{"formula": "YNiZnGa2", "sg": "I-4m2, #119", "xc": "r2SCAN", "single-crystal elastic constant C11 [GPa]": 151, "single-crystal elastic constant C12 [GPa]": 70.4, "single-crystal elastic constant C13 [GPa]": 84.1, "single-crystal elastic constant C33 [GPa]": 148, "single-crystal elastic constant C44 [GPa]": 38.5, "single-crystal elastic constant C66 [GPa]": 42.3}
{"formula": "MnPd5Bi", "sg": "P4/mmm, #123", "xc": "r2SCAN", "single-crystal elastic constant C11 [GPa]": 174, "single-crystal elastic constant C12 [GPa]": 105, "single-crystal elastic constant C13 [GPa]": 121, "single-crystal elastic constant C33 [GPa]": 177, "single-crystal elastic constant C44 [GPa]": 63.9, "single-crystal elastic constant C66 [GPa]": 64.5}
{"formula": "CaLa6Mg2", "sg": "C2/m, #12", "xc": "r2SCAN", "single-crystal elastic constant C46 [GPa]": -0.6}
{"formula": "V3ZnC", "sg": "Cmcm, #63", "xc": "r2SCAN", "single-crystal elastic constant C44 [GPa]": 64.0, "single-crystal elastic constant C55 [GPa]": 96.1, "single-crystal elastic constant C66 [GPa]": 135}
{"formula": "La2Al2Se", "sg": "R-3m, #166", "xc": "r2SCAN+rVV10", "single-crystal elastic constant C11 [GPa]": 142, "single-crystal elastic constant C12 [GPa]": 36.7, "single-crystal elastic constant C13 [GPa]": 41.9, "single-crystal elastic constant C33 [GPa]": 90.5, "single-crystal elastic constant C44 [GPa]": 53.9, "single-crystal elastic constant C14 [GPa]": -16.8}
{"formula": "Sr6CaZr(BO3)6", "sg": "R-3, #148", "xc": "r2SCAN", "single-crystal elastic constant C11 [GPa]": 111, "single-crystal elastic constant C12 [GPa]": 33.4, "single-crystal elastic constant C13 [GPa]": 41.4, "single-crystal elastic constant C33 [GPa]": 150, "single-crystal elastic constant C44 [GPa]": 45.8, "single-crystal elastic constant C14 [GPa]": -3.1}
{"formula": "TiVB2", "sg": "Amm2", "xc": "r2SCAN", "single-crystal elastic constant C44 [GPa]": 213, "single-crystal elastic constant C55 [GPa]": 211, "single-crystal elastic constant C66 [GPa]": 267}
{"formula": "Y2Ru2Ga", "sg": "Immm, #71", "xc": "r2SCAN", "single-crystal elastic constant C11 [GPa]": 158, "single-crystal elastic constant C12 [GPa]": 118, "single-crystal elastic constant C13 [GPa]": 76.6, "single-crystal elastic constant C22 [GPa]": 195, "single-crystal elastic constant C23 [GPa]": 77.3, "single-crystal elastic constant C33 [GPa]": 159}
{"formula": "Co5CrO12", "sg": "P-1, #2", "xc": "r2SCAN+U+rVV10", "single-crystal elastic constant C45 [GPa]": -1.0, "single-crystal elastic constant C46 [GPa]": 5.1, "single-crystal elastic constant C56 [GPa]": 0.2}
{"formula": "C24H30N4O6P2", "sg": "P-1, #2", "xc": "r2SCAN+rVV10", "single-crystal elastic constant C44 [GPa]": 9.4, "single-crystal elastic constant C55 [GPa]": 7.3, "single-crystal elastic constant C66 [GPa]": 12.5, "single-crystal elastic constant C14 [GPa]": 4.6, "single-crystal elastic constant C15 [GPa]": 2.3, "single-crystal elastic constant C16 [GPa]": 2.5}
{"formula": "Zr2IrAl3", "sg": "R-3m", "xc": "r2SCAN", "single-crystal elastic constant C11 [GPa]": 274, "single-crystal elastic constant C12 [GPa]": 84.4, "single-crystal elastic constant C13 [GPa]": 95.2, "single-crystal elastic constant C33 [GPa]": 305, "single-crystal elastic constant C44 [GPa]": 105, "single-crystal elastic constant C14 [GPa]": 3.1}
{"formula": "LiGaGe-type LiZnSb", "xc": "r2SCAN", "single-crystal elastic constant C11 [GPa]": 99.9, "single-crystal elastic constant C12 [GPa]": 42.8, "single-crystal elastic constant C13 [GPa]": 18.0, "single-crystal elastic constant C33 [GPa]": 106, "single-crystal elastic constant C44 [GPa]": 28.3}
{"formula": "V4C3", "sg": "Cmmm, #65", "xc": "r2SCAN", "single-crystal elastic constant C44 [GPa]": 149, "single-crystal elastic constant C55 [GPa]": 207, "single-crystal elastic constant C66 [GPa]": 139}
{"formula": "BaCo2GeAs", "sg": "I4mm, #107", "xc": "r2SCAN", "single-crystal elastic constant C11 [GPa]": 129, "single-crystal elastic constant C12 [GPa]": 11.3, "single-crystal elastic constant C13 [GPa]": 53.5, "single-crystal elastic constant C33 [GPa]": 84.8, "single-crystal elastic constant C44 [GPa]": 43.8, "single-crystal elastic constant C66 [GPa]": 42.8}
{"formula": "Hf4Mn", "sg": "I4/m, #87", "xc": "r2SCAN", "single-crystal elastic constant C11 [GPa]": 176, "single-crystal elastic constant C12 [GPa]": 98.0, "single-crystal elastic constant C13 [GPa]": 71.3, "single-crystal elastic constant C33 [GPa]": 251, "single-crystal elastic constant C44 [GPa]": 48.8, "single-crystal elastic constant C66 [GPa]": 55.9}
{"formula": "Ti4Mn2In5", "sg": "P2/m, #10", "xc": "r2SCAN", "single-crystal elastic constant C46 [GPa]": 3.3}
{"formula": "MgB12C2", "sg": "C2/c, #15", "xc": "r2SCAN", "single-crystal elastic constant C44 [GPa]": 220, "single-crystal elastic constant C55 [GPa]": 265, "single-crystal elastic constant C66 [GPa]": 224, "single-crystal elastic constant C15 [GPa]": 4.4, "single-crystal elastic constant C25 [GPa]": -53.3, "single-crystal elastic constant C35 [GPa]": 62.5}
{"formula": "ZnS", "sg": "P3m1", "xc": "r2SCAN", "single-crystal elastic constant C11 [GPa]": 130, "single-crystal elastic constant C12 [GPa]": 60.0, "single-crystal elastic constant C13 [GPa]": 45.1, "single-crystal elastic constant C33 [GPa]": 146, "single-crystal elastic constant C44 [GPa]": 30.8, "single-crystal elastic constant C14 [GPa]": 0.0}
{"formula": "Zr4GaGe", "sg": "P4/mcc, #124", "xc": "r2SCAN", "single-crystal elastic constant C11 [GPa]": 198, "single-crystal elastic constant C12 [GPa]": 69.9, "single-crystal elastic constant C13 [GPa]": 78.4, "single-crystal elastic constant C33 [GPa]": 221, "single-crystal elastic constant C44 [GPa]": 98.9, "single-crystal elastic constant C66 [GPa]": 71.4}
{"formula": "Fe6CN2", "sg": "C2/m, #12", "xc": "r2SCAN", "single-crystal elastic constant C44 [GPa]": 91.5, "single-crystal elastic constant C55 [GPa]": 100, "single-crystal elastic constant C66 [GPa]": 89.2, "single-crystal elastic constant C15 [GPa]": -15.4, "single-crystal elastic constant C25 [GPa]": -9.2, "single-crystal elastic constant C35 [GPa]": -5.7}
{"formula": "Sc7Rh2S2", "sg": "Imm2", "xc": "r2SCAN", "single-crystal elastic constant C44 [GPa]": 38.2, "single-crystal elastic constant C55 [GPa]": 55.9, "single-crystal elastic constant C66 [GPa]": 55.9}
{"formula": "Y6Bi3SbTe2", "sg": "C2/m, #12", "xc": "r2SCAN+rVV10", "single-crystal elastic constant C11 [GPa]": 146, "single-crystal elastic constant C12 [GPa]": 19.7, "single-crystal elastic constant C13 [GPa]": 23.7, "single-crystal elastic constant C22 [GPa]": 113, "single-crystal elastic constant C23 [GPa]": 59.8, "single-crystal elastic constant C33 [GPa]": 107}
{"formula": "CsYCdBr6", "sg": "P312", "xc": "r2SCAN+rVV10", "single-crystal elastic constant C11 [GPa]": 27.2, "single-crystal elastic constant C12 [GPa]": 14.3, "single-crystal elastic constant C13 [GPa]": 12.0, "single-crystal elastic constant C33 [GPa]": 12.3, "single-crystal elastic constant C44 [GPa]": 6.4, "single-crystal elastic constant C15 [GPa]": -3.7}
{"formula": "Ca2MnCrO6", "sg": "P-1, #2", "xc": "r2SCAN+U", "single-crystal elastic constant C11 [GPa]": 320, "single-crystal elastic constant C12 [GPa]": 133, "single-crystal elastic constant C13 [GPa]": 138, "single-crystal elastic constant C22 [GPa]": 313, "single-crystal elastic constant C23 [GPa]": 125, "single-crystal elastic constant C33 [GPa]": 328}